Ba3As2P in P-62m, #189 was studied in DFT (r2SCAN), where its volume equals 35.3 Å³/atom. Within DFT (r2SCAN), Ba3P14 in P2_1/c, #14 is found to have a shear modulus of 13 GPa and a Young's modulus of 33 GPa.